First-principles data

Calculations on the reaction C4H10O3P* + H2O → BuPO3H2 + OH* at a full inhibitor layer of butylphosphonic acid (bound by BuPO3H2 + H* → PC4H10O3* + H2; 5.1 per nm²) on Si(100) (2×1) reconstructed surface with every dimer atom capped by one H (1.18 nm² surface unit cell) with optB88-vdW//r²SCAN+rVV10 (remark: r2SCAN+rVV10 missed its lab check on layers' densities and losses) yield an activation barrier (from the adsorbed state) of 0.98 eV, a transition-state energy (relative to the separated reactants) of 0.56 eV, a reaction energy (from the separated reactants to the adsorbed products) of -0.67 eV, a reaction energy (from the separated reactants to the separated products) of 0.78 eV and a desorption energy of the gaseous product of 1.45 eV.
With optB88-vdW//r²SCAN+rVV10, we obtain for the reaction Co(C5H5)* + H2 → CoH(C5H5)* + H* (with that H on an atom that held the fragment) on TiN(111), with a full layer of O in the places of the next N, and H on one O in three, carrying the product of O-H* + CoCp2 → O-Co(C5H5)* + CpH (0.93 nm² surface unit cell) (remark: not checked against measurements; the precursor's own reaction is doubtful; the reference surface isn't in its lowest form) an activation barrier (from the adsorbed state) of 0.55 eV, a transition-state energy (relative to the separated reactants) of 0.41 eV and a reaction energy (from the separated reactants to the adsorbed products) of 0.21 eV.
Calculations on the reaction N-H* + Hf(MeCp)2Me(OMe) → N-Hf(MeCp)2Me* + MeOH (Hf(MeCp)2Me(OMe) = methoxo(methyl)bis(methylcyclopentadienyl)hafnium) on a-Si₃N₄ with 4.3 F/nm² and 4.3 NH/nm² (1.16 nm² surface unit cell) with rev-vdW-DF2//r²SCAN+rVV10 (remark: r2SCAN+rVV10 missed its lab check on barriers; its edge-sharing tetrahedra may be unusually reactive; one patch of a glass that a learned potential made; the slab has a lower form) yield an activation barrier (from the adsorbed state) of 1.20 eV and a transition-state energy (relative to the separated reactants) of 0.30 eV.
Calculations on the reaction Mo(CO)3(cht·H)* + H2 → MoH(CO)3* + cht·H2 on methylated amorphous SiO2 (a model of SiOCH), with 2.8 Si-CH3 and 1.4 OH per nm², carrying the product of O-H* + Mo(cht)(CO)3 → O-Mo(CO)3(cht·H)* (1.45 nm² surface unit cell) with HSE06-D3(BJ)//r²SCAN+rVV10 (remark: not checked against measurements; a higher saddle may lie on the way; one patch of a glass that a learned potential made; the precursor's own reaction is doubtful; the slab may have a lower form) yield an activation barrier (from the adsorbed state) of 0.99 eV and a transition-state energy (relative to the separated reactants) of 0.89 eV.